Calculations on C14H8Cl2CuO4 in P21/c with r2SCAN+rVV10 shifted to the HSE06 gap yield an energy at which direct absorption first reaches 1 per micrometre of 2.88 eV, a calculated energy difference ΔE (absorption onset minus band gap) of 0.13 eV, an energy at which direct absorption first reaches 10 per micrometre of 3.51 eV, an absorption coefficient at 589 nm from direct transitions of 0.00 per μm and a η_max of an ideal 0.5 μm thick solar cell (direct transitions only) of 5.2 %.
Calculations on Hg2 O4 Si1 in No. 70 with r2SCAN+rVV10 shifted to the HSE06 gap yield an energy at which direct absorption first reaches 1 per micrometre of 3.64 eV, a calculated energy difference ΔE (absorption onset minus band gap) of 0.73 eV, an energy at which direct absorption first reaches 10 per micrometre of 4.85 eV, an absorption coefficient at 589 nm from direct transitions of 0.00 per μm and a η_max of an ideal 0.5 μm thick solar cell (direct transitions only) of 0.8 %.
With r2SCAN+rVV10 shifted to the HSE06 gap, we obtain for C₁₂H₆Br₄O₄S in No. 15 an energy at which direct absorption first reaches 1 per micrometre of 4.19 eV, a calculated energy difference ΔE (absorption onset minus band gap) of 0.14 eV, an energy at which direct absorption first reaches 10 per micrometre of 4.25 eV, an absorption coefficient at 589 nm from direct transitions of 0.00 per μm and a η_max of an ideal 0.5 μm thick solar cell (direct transitions only) of 0.0 %.
Calculations on Be1 F2 H6 N2 in No. 14 with r2SCAN+rVV10 shifted to the HSE06 gap yield an energy at which direct absorption first reaches 1 per micrometre of 8.21 eV, a calculated energy difference ΔE (absorption onset minus band gap) of 0.06 eV, an energy at which direct absorption first reaches 10 per micrometre of 9.26 eV, an absorption coefficient at 589 nm from direct transitions of 0.00 per μm and a η_max of an ideal 0.5 μm thick solar cell (direct transitions only) of 0.0 %.
With r2SCAN+rVV10 shifted to the HSE06 gap, we obtain for Bi2 Cd1 F12 in No. 2 an energy at which direct absorption first reaches 1 per micrometre of 4.59 eV, a calculated energy difference ΔE (absorption onset minus band gap) of 0.10 eV, an energy at which direct absorption first reaches 10 per micrometre of 5.03 eV, an absorption coefficient at 589 nm from direct transitions of 0.00 per μm and a η_max of an ideal 0.5 μm thick solar cell (direct transitions only) of 0.0 %.
Calculations on Ca1 Co2 Mn4 O12 in No. 1 with r2SCAN+U+rVV10 shifted to the HSE06 gap yield an energy at which direct absorption first reaches 1 per micrometre of 3.57 eV, a calculated energy difference ΔE (absorption onset minus band gap) of 0.27 eV, an energy at which direct absorption first reaches 10 per micrometre of 3.87 eV, an absorption coefficient at 589 nm from direct transitions of 0.00 per μm and a η_max of an ideal 0.5 μm thick solar cell (direct transitions only) of 0.9 %.
With r2SCAN shifted to the HSE06 gap, we obtain for Ga1 H2 Na3 O9 P2 in No. 12 an energy at which direct absorption first reaches 1 per micrometre of 7.39 eV, a calculated energy difference ΔE (absorption onset minus band gap) of 1.30 eV, an energy at which direct absorption first reaches 10 per micrometre of 8.09 eV, an absorption coefficient at 589 nm from direct transitions of 0.00 per μm and a η_max of an ideal 0.5 μm thick solar cell (direct transitions only) of 0.0 %.
With r2SCAN shifted to the HSE06 gap, we obtain for O6 Pu1 Th2 in No. 164 an energy at which direct absorption first reaches 1 per micrometre of 3.30 eV, a calculated energy difference ΔE (absorption onset minus band gap) of 0.26 eV, an energy at which direct absorption first reaches 10 per micrometre of 3.75 eV, an absorption coefficient at 589 nm from direct transitions of 0.00 per μm and a η_max of an ideal 0.5 μm thick solar cell (direct transitions only) of 1.3 %.
With r2SCAN+rVV10 shifted to the HSE06 gap, we obtain for F2 O6 Rh1 S2 in No. 2 an energy at which direct absorption first reaches 1 per micrometre of 3.78 eV, a calculated energy difference ΔE (absorption onset minus band gap) of 0.41 eV, an energy at which direct absorption first reaches 10 per micrometre of 6.05 eV, an absorption coefficient at 589 nm from direct transitions of 0.00 per μm and a η_max of an ideal 0.5 μm thick solar cell (direct transitions only) of 0.7 %.
Calculations on RbF·H₂O in No. 62 with r2SCAN shifted to the HSE06 gap yield an energy at which direct absorption first reaches 1 per micrometre of 7.79 eV, a calculated energy difference ΔE (absorption onset minus band gap) of 0.29 eV, an energy at which direct absorption first reaches 10 per micrometre of 8.72 eV, an absorption coefficient at 589 nm from direct transitions of 0.00 per μm and a η_max of an ideal 0.5 μm thick solar cell (direct transitions only) of 0.0 %.
Calculations on B1 Ba1 S3 in No. 1 with r2SCAN+rVV10 shifted to the HSE06 gap yield an energy at which direct absorption first reaches 1 per micrometre of 3.50 eV, a calculated energy difference ΔE (absorption onset minus band gap) of 0.22 eV, an energy at which direct absorption first reaches 10 per micrometre of 3.82 eV, an absorption coefficient at 589 nm from direct transitions of 0.00 per μm and a η_max of an ideal 0.5 μm thick solar cell (direct transitions only) of 1.2 %.
With r2SCAN+rVV10 shifted to the HSE06 gap, we obtain for Br2 C2 F4 in No. 14 an energy at which direct absorption first reaches 1 per micrometre of 5.92 eV, a calculated energy difference ΔE (absorption onset minus band gap) of 0.13 eV, an energy at which direct absorption first reaches 10 per micrometre of 6.07 eV, an absorption coefficient at 589 nm from direct transitions of 0.00 per μm and a η_max of an ideal 0.5 μm thick solar cell (direct transitions only) of 0.0 %.
Calculations on C₆H₈Cl₂N₂Pd in No. 13 with r2SCAN+rVV10 shifted to the HSE06 gap yield an energy at which direct absorption first reaches 1 per micrometre of 4.35 eV, a calculated energy difference ΔE (absorption onset minus band gap) of 1.35 eV, an energy at which direct absorption first reaches 10 per micrometre of 6.00 eV, an absorption coefficient at 589 nm from direct transitions of 0.00 per μm and a η_max of an ideal 0.5 μm thick solar cell (direct transitions only) of 0.2 %.
Calculations on Ga2 I8 Mn1 in No. 12 with r2SCAN+U+rVV10 shifted to the HSE06 gap yield an energy at which direct absorption first reaches 1 per micrometre of 2.92 eV, a calculated energy difference ΔE (absorption onset minus band gap) of 0.18 eV, an energy at which direct absorption first reaches 10 per micrometre of 3.82 eV, an absorption coefficient at 589 nm from direct transitions of 0.00 per μm and a η_max of an ideal 0.5 μm thick solar cell (direct transitions only) of 5.3 %.
Calculations on Na2NpTiO6 in P4mm with r2SCAN shifted to the HSE06 gap yield an energy at which direct absorption first reaches 1 per micrometre of 4.09 eV, a calculated energy difference ΔE (absorption onset minus band gap) of 0.63 eV, an energy at which direct absorption first reaches 10 per micrometre of 4.20 eV, an absorption coefficient at 589 nm from direct transitions of 0.00 per μm and a η_max of an ideal 0.5 μm thick solar cell (direct transitions only) of 0.1 %.
With r2SCAN+rVV10 shifted to the HSE06 gap, we obtain for Mn3 Rb2 Se4 in No. 72 an energy at which direct absorption first reaches 1 per micrometre of 3.42 eV, a calculated energy difference ΔE (absorption onset minus band gap) of 0.13 eV, an energy at which direct absorption first reaches 10 per micrometre of 3.81 eV, an absorption coefficient at 589 nm from direct transitions of 0.00 per μm and a η_max of an ideal 0.5 μm thick solar cell (direct transitions only) of 1.6 %.